Formula, Symmetry, Case, Theory, Remark, Result, measured
trigonal NaKTeBr6(11-20) surface, "P312, No. 149", slab thickness = 7.3 Å, PBEsol, -, calculated band gap 2.2 eV, -
rhombohedral AlAg4Mg3, "R-3m, No. 166", "V(Ag)^0 defect (next to 6 Ag, 1 Al and 7 Mg), 32-site supercell, all Δμ = 0 relative to the elemental phases", HSE06, doubtful: it includes the strain energy of another functional's geometry, formation energy E_f 0.7 eV, -
orthorhombic Nb3SeS, "Cmcm, No. 63", -, r2SCAN+D3(BJ), -, ΔEf -0.8 eV atom⁻¹, -
trigonal Ru3Nb2Ti(11-20) surface, "P-3m1, No. 164", slab thickness = 8.8 Å, vdW-DF3-opt1, doubtful: it includes the strain energy of another functional's geometry, E_surf 2.3 J/m2, -
In2Al2BAs5, R3m, "(11-20) surface, 4.0 Å film", r2SCAN, -, ⟨dNN⟩ 2.336 Å; film thickness measured between the outermost atomic centers 3.026 Å; shortest interatomic distance d_min 1.991 Å, -
Ti7NbMo2Ni2, I4mm, -, HSEsol, -, V/N 15 Å^3/atom, -
Fe7Ga3, C2/m, -, HSE06, -, calculated band gap 0.0 eV, -
stannite ZnCu2GeS4, -, -, BEEF-vdW, doubtful: the result may have an error that comes from the set-up or the analysis, calculated width of the largest electronic gap close to EF 0.373 eV, "band gap 2.25 eV (stannite, 300 K, direct)"
beta-Ti3Au, Pm-3n, "Mo substituting for Ti, 1 in 24", HSE06, -, energy of substitution 0.3 eV, -
NbWMo2Te8, P-6m2, "Bi substituting for Te (site 1 of 4), 1 in 32", optB86b-vdW, "doubtful: the cells may differ in a second way, such as a distortion that only some of them made, so their differences needn't come from the stated change", DOS within ~0.4 eV of EF 0.390 states/eV per atom, -
trigonal Zn2HgS2Te, "P3m1, No. 156", "Se(S) defect (site 2 of 4), with 25% selenium", r2SCANh+SOC, "doubtful: the k-mesh, or the interpolation on it, may be too coarse", calculated width of the largest electronic gap close to EF 0.264 eV; calculated energy gap between occupied and unoccupied states 0.264 eV, -
rhombohedral Ti2WNbC4, "R-3m, No. 166", -, mTASK, -, DOS within ~0.4 eV of EF 0.303 states/eV per atom, -